1. PtAgCu2 (I4/mmm): MVS density of states within about 0.2 eV of the Fermi level 0.244 states/eV per atom, mean Fermi velocity 9.847 10⁵ m/s
2. SrYRu2Si2 (P4mm), on the lattice of LaYRu2Si2: BEEF-vdW density of states within about 0.2 eV of the Fermi level 0.737 states/eV per atom
3. C11b AlCr₂ (I4/mmm), ε_[100] = +2%, uniaxial: PBEsol density of states within about 0.2 eV of the Fermi level 0.860 states/eV per atom, mean Fermi velocity 2.690 10⁵ m/s, energy relative to the unstrained cell 4.270 meV/atom, uniaxial stress, positive in tension 5.497 GPa
4. InSc₂Te₂Y (P4mm), biaxially strained by +1.6% in the (001) plane: r2SCAN density of states within about 0.2 eV of the Fermi level 0.871 states/eV per atom, energy relative to the unstrained cell 3.077 meV/atom, mean in-plane stress, positive in tension 1.326 GPa
5. CsZn₂ (Imma), in the unit cell of CsHg₂: PBEsol density of states within about 0.2 eV of the Fermi level 0.546 states/eV per atom
6. Ge₂NiPd₂Ru (P-4m2), uniaxially strained by +1.5% along [001], zero transverse strain: SOGGA density of states within about 0.2 eV of the Fermi level 0.796 states/eV per atom, energy relative to the unstrained cell 2.900 meV/atom, uniaxial stress, positive in tension 4.479 GPa
7. Ti3FeAl4 (P4/mmm): LDA (VWN) density of states within about 0.2 eV of the Fermi level 0.958 states/eV per atom
8. LuMg₂Y₃ (P4/mmm): optB86b-vdW density of states within about 0.2 eV of the Fermi level 1.389 states/eV per atom
9. PtRu₄Ti (F-43m), in the unit cell of TiCo₄Pt: r2SCAN density of states within about 0.2 eV of the Fermi level 1.128 states/eV per atom
10. Cd₃GaLa₄ (R-3m), in the unit cell of La₄Zn₃Ga: HSEsol+SOC density of states within about 0.2 eV of the Fermi level 0.940 states/eV per atom
11. SbTaTi (I4/mmm), strained +1.8% in shear between [001] and [110]: HSE06 density of states within about 0.2 eV of the Fermi level 0.413 states/eV per atom, energy relative to the unstrained cell 0.721 meV/atom, shear stress 0.676 GPa
12. Ag5Cu3 (P4/mmm), +1.5% uniaxial strain along [110]: r2SCAN+D4 density of states within about 0.2 eV of the Fermi level 0.267 states/eV per atom, energy relative to the unstrained cell 0.661 meV/atom, uniaxial stress, positive in tension 1.123 GPa
13. LuMnNO (P4/mmm): r2SCAN (remark: not the ground state) density of states within about 0.2 eV of the Fermi level 0.106 states/eV per atom, spin polarisation near the Fermi level 30.80 %, largest spin moment on one atom 4.309 μB
14. AgLaCu (P4/nmm), on the lattice of MgLaCu: optB88-vdW density of states within about 0.2 eV of the Fermi level 0.913 states/eV per atom
15. In4NPAs2 (R3m): v2-sregTM density of states within about 0.2 eV of the Fermi level 0.086 states/eV per atom
16. Se₂Zr (R3m), in the unit cell of MoSe₂: r2SCAN density of states within about 0.2 eV of the Fermi level 0.283 states/eV per atom, mean Fermi velocity 2.668 10⁵ m/s
17. Ag₂CuPt (Cmmm), in the unit cell of PtPd₂Cu: HISS density of states within about 0.2 eV of the Fermi level 0.234 states/eV per atom, mean Fermi velocity 10.58 10⁵ m/s
18. MoN (P63/mmc), -0.75% uniaxial strain along [0001]: AM05 density of states within about 0.2 eV of the Fermi level 0.372 states/eV per atom, energy relative to the unstrained cell 1.356 meV/atom, uniaxial stress, positive in tension -5.549 GPa
19. CaGaPt₂Sr (Imm2), biaxially strained by -1% in the (010) plane: LDA density of states within about 0.2 eV of the Fermi level 0.398 states/eV per atom
20. AgF₆Pb (P-1): r2SCAN (remark: doubtful: it relaxed to a cell whose proportions differ from the given one's by over 8%) density of states within about 0.2 eV of the Fermi level 0.528 states/eV per atom
21. MgHf2Zn (P4mm): r2SCAN density of states within about 0.2 eV of the Fermi level 0.601 states/eV per atom, mean Fermi velocity 4.254 10⁵ m/s, Drude plasma energy (mean over directions) 4.163 eV, Drude plasma energy (in the basal plane) 4.301 eV, Drude plasma energy (along c) 3.871 eV, resistivity times mean free path, ρλ (mean over directions) 14.60 10⁻¹⁶ Ω m²
22. NiPdV₄ (Cmmm), biaxially strained by +3% in the (001) plane: PBEsol density of states within about 0.2 eV of the Fermi level 1.114 states/eV per atom, energy relative to the unstrained cell 11.34 meV/atom, mean in-plane stress, positive in tension 4.974 GPa
23. B2 CoFe (Pm-3m), biaxially strained by -1% in the (111) plane: LAK density of states within about 0.2 eV of the Fermi level 0.298 states/eV per atom, mean Fermi velocity 7.311 10⁵ m/s, spin polarisation near the Fermi level -16.13 %, largest spin moment on one atom 3.081 μB [experiment: unstrained CoFe (Pm-3m): ordered moment 2.9 μB (for Fe)]
24. Cl₂F₂KNi (P4/mmm), in the unit cell of KTiF₂Cl₂: r2SCAN+rVV10 density of states within about 0.2 eV of the Fermi level 0.236 states/eV per atom